Simulation summary

formula, system, method, remark, "ionisation potential shift relative to the clean slab (measured from the bulk valence band maximum, averaged over the two faces) [eV]"
isolated slab with 8 metal-atom layers built from bulk ferroelectric Pca21 ZrO2 in the (101) orientation, "polar axis c, with 3 HF taken up on each face per 37 Å² cell", one-shot HSE06 on r2SCAN+rVV10 orbitals and geometries, not checked against measurements; it may have no barrier to the lower form; sensitive to the arrangement of H; only metastable, 0.08
isolated slab with 6 metal-atom layers built from bulk P42/nmc Hf0.5Zr0.5O2 in the (110) orientation, "indexed on a 3.6 × 3.6 × 5.2 Å cell, Hf and Zr in alternate planes, with 2 HF taken up on each face per 26 Å² cell", one-shot HSE06 on r2SCAN+rVV10 orbitals and geometries, not checked against measurements; it may have no barrier to the lower form; sensitive to the arrangement of H; only metastable, -0.62
"slab model of the monoclinic HfO2 (110) surface (P21/c, free-standing, 8 cation layers)", with 1 NH3 taken up on each face per 38 Å² cell, one-shot HSE06 on r2SCAN+rVV10 orbitals and geometries, not checked against measurements; sensitive to the arrangement of H, -1.34